DFT results

formula	space group	system	theory	remark	result
Ga₄NbO₈	C2/m	-	r²SCAN	-	volume 11.5 Å³ per atom
W₂ReTc	P4₂/mmc	-	r²SCAN	-	volume 15.3 Å³ per atom
Sr₂GeI₂	C2/m	-	r²SCAN	-	volume 38.4 Å³ per atom
TiNbO₄	I4₁md	gap: HSE06, wavelength: 589, thickness: 500	r²SCAN+U	-	calculated Kane energy of the transition across the least direct gap 0.01 eV
Zn₂AlO₂N	Cmc2₁	-	r²SCANh	-	energy of formation -1.72 eV per atom
KYSnS₄	P1̄	-	HSEsol	without LO-TO splitting	top optical phonon 321 cm⁻¹
Zr₃BeB₅	P6̄2m	-	r²SCAN	-	energy of formation -0.94 eV per atom
SrLaGaSnO6	P21	-	r²SCAN	-	net moment 0.00 μB per atom
Y₃NiRh₂ (101̄4) surface	P3̄m1	no spin	r²SCAN	-	work function 3.06 eV
YTiTaO6	P21/c	-	r²SCANh	-	electronic permittivity 4.52; lowest optical vibration at Γ 72 cm⁻¹; highest vibration at Γ, with the longitudinal shift 876 cm⁻¹
Ag₃Ge₅As₆	I4̄3m	-	HSE06	-	volume 22.1 Å³ per atom
PdAgAu₂ (221) surface	P4/mmm	-	r²SCAN	-	surface energy 1.20 J/m²
AgInTeSe	Cc	-	Meep, on r²SCAN+rVV10 with the gap of HSE06	-	wire-grid extinction ratio at 248 nm 61.3 dB; wire-grid transmittance at 248 nm 41 %
KCa₃N₁₂	P6/mmm	wavelength: 633, thickness: 10	r²SCAN	-	yellowness b* -3; chroma C* 7; share of sunlight that a flat surface absorbs 43 %; transmittance of daylight through a film 10 nm thick 68 %; width of the hyperbolic range of photon energy 1.84 eV; contrast of the reflectance between polarisations at 633 nm 50 points
SmNi₂P₂	I4/mmm	-	r²SCAN	-	volume 14.4 Å³ per atom
Cs₂K₂PdPtC₄	P4₁2₁2	-	r²SCAN	-	net moment 0.00 μB per atom
NaLuMg₂Cd₄Te₈	P3̄m1	-	r²SCAN+rVV10	-	density 5.36 g/cm³; energy above competing phases 25 meV/atom; cohesive energy 3.03 eV/atom
Cd₃Ni₂InO₆	C2/m	-	r²SCAN	-	least plasma energy over polarisations 2.47 eV; ratio of the second-greatest to the greatest of the three principal plasma energies 0.93; share of sunlight that a flat surface absorbs 75 %; transmittance of daylight through a film 200 nm thick 33 %; plasmonic quality −ε1/ε2 at 555 nm 0.00; reflectance at 555 nm 8 %
Ni₅Mn₃O₁₂	R3̄	-	r²SCAN+U	-	density 5.76 g/cm³; energy above competing phases 15 meV/atom
LiCu₂TaS₄	P4̄2m	-	r²SCAN	-	volume 22.8 Å³ per atom
Ca₂LaTaO₆	P1̄	temperature: 300	r²SCAN	-	lattice thermal conductivity along c at 300 K by the Boltzmann equation in r2SCAN 2.52 W/(m K)
Mg₄Cd₂SeS₅	P3m1	-	r²SCAN	-	shear modulus 19 GPa; Young's modulus 50 GPa
six-layer hexagonal barium ruthenate	-	-	r²SCAN	-	energy of formation -2.04 eV per atom
CsBiSc₂O₆	R3̄	-	DD-RSH-CAM with spin-orbit coupling	-	calculated excess of the least direct gap over the band gap by DD-RSH-CAM 0.22 eV